r2SCAN+rVV10 with HSE06 band edges run on NaDySe2 (space group R-3m), interstitial H (remark: 4f levels left out) finished: transition level above valence band (+1/-1) = 1.41 eV, transition level below conduction band (+1/-1) = 1.21 eV
HSE run on bixbyite In₂O₃, Si–vacancy complex (Si(In)–V(In)) (remark: the host may rearrange around Si_In–v_In(+1)) finished: transition level above valence band (+1/-2) = 1.93 eV, transition level below conduction band (+1/-2) = 0.67 eV
HSE run on kiddcreekite Cu₆SnWS₈, S self-interstitial (remark: further charges may be stable) finished: transition level above valence band (0/-1) = 1.46 eV, transition level below conduction band (0/-1) = 0.14 eV
r2SCAN with HSE06 band edges run on Ga₂₇As₂₆N (space group P1, #1), substitutional O on the N site finished: transition level above valence band (+1/-1) = 0.81 eV, transition level below conduction band (+1/-1) = 0.26 eV
HSE run on wolframite-type ScNbO4 (space group P2/c), Cl on O's site, site 4g at 0.24 0.11 0.59 (remark: further charges may be stable) finished: transition level above valence band (+1/0) = 4.11 eV, transition level below conduction band (+1/0) = 1.10 eV, transition level above valence band (0/-1) = 4.24 eV, transition level below conduction band (0/-1) = 0.97 eV
HSE run on Ba3Sn2O7 (space group I4/mmm), O vacancy, site 2b at 0 0 0.5 (remark: further charges may be stable) finished: transition level above valence band (+2/+1) = 2.66 eV, transition level below conduction band (+2/+1) = 0.88 eV, transition level above valence band (+1/0) = 2.69 eV, transition level below conduction band (+1/0) = 0.85 eV
HSE run on Sc₂TeS₂ (space group Immm, #71), substitutional N on the Te site finished: transition level above valence band (0/-1) = 0.01 eV, transition level below conduction band (0/-1) = 1.52 eV
r2SCAN with HSE06 band edges run on ordered Ga₀.₂₅Al₀.₇₅N (space group Cm, #8), N antisite on the Al site, on the 2a site, fractional coordinates 0.5, 0, 0.5 (remark: further charges may be stable) finished: transition level above valence band (+2/+1) = 1.05 eV, transition level below conduction band (+2/+1) = 3.84 eV, transition level above valence band (+1/0) = 2.27 eV, transition level below conduction band (+1/0) = 2.62 eV, transition level above valence band (0/-1) = 2.69 eV, transition level below conduction band (0/-1) = 2.20 eV
HSE run on beta-Ga₂Se₃ (space group Cc, #9), Ga antisite on the Se site, on the 4a site, fractional coordinates 0.13, 0.41, 0.36 (remark: further charges may be stable) finished: transition level above valence band (+3/+1) = 0.24 eV, transition level below conduction band (+3/+1) = 1.87 eV, transition level above valence band (+1/0) = 1.45 eV, transition level below conduction band (+1/0) = 0.66 eV, transition level above valence band (0/-1) = 1.51 eV, transition level below conduction band (0/-1) = 0.59 eV
HSE run on Li₄SrP₂ (space group R3̄m, #166), substitutional O on the P site finished: transition level above valence band (+1/0) = 1.62 eV, transition level below conduction band (+1/0) = 0.03 eV, transition level above valence band (0/-1) = 1.65 eV, transition level below conduction band (0/-1) = 0.00 eV
DD-RSH-CAM run on ordered SrSe₀.₇₅S₀.₂₅ (space group P4/mmm, #123), H interstitial defect finished: transition level above valence band (+1/-1) = 2.45 eV, transition level below conduction band (+1/-1) = 1.35 eV
r2SCAN with HSE06 band edges run on Be2Ge2AsP3 (space group C2), Be vacancy finished: transition level above valence band (-1/-2) = 0.67 eV, transition level below conduction band (-1/-2) = 0.82 eV
HSE run on beta-Ga₂O₃, substitutional Ni on the Ga site, lattice site 4i, frac. coords [0.34, 0, 0.19] finished: transition level above valence band (+1/0) = 1.03 eV, transition level below conduction band (+1/0) = 3.18 eV, transition level above valence band (0/-1) = 1.72 eV, transition level below conduction band (0/-1) = 2.49 eV
HSE run on Bi₄V₂O₁₁ (space group Cm, #8), substitutional Ce on the Bi site, Wyckoff position 4b at (0, 0.16, 0) (remark: The perfect crystal gains by a distortion that a defect or a carrier set off in another calculation, so it is probably unstable at 0 K, and these numbers are for the undistorted form) finished: transition level above valence band (+1/0) = 1.67 eV, transition level below conduction band (+1/0) = 2.02 eV, transition level above valence band (0/-1) = 2.87 eV, transition level below conduction band (0/-1) = 0.82 eV
DD-RSH-CAM run on cubic perovskite BaZrO₃, O-site vacancy (remark: further charges may be stable) finished: transition level above valence band (+2/+1) = 3.99 eV, transition level below conduction band (+2/+1) = 1.83 eV, transition level above valence band (+1/0) = 4.95 eV, transition level below conduction band (+1/0) = 0.87 eV
HSE run on SrIn2S4 (space group Fddd), interstitial In (remark: further charges may be stable) finished: transition level above valence band (+3/+1) = 0.88 eV, transition level below conduction band (+3/+1) = 2.34 eV, transition level above valence band (+1/0) = 3.17 eV, transition level below conduction band (+1/0) = 0.04 eV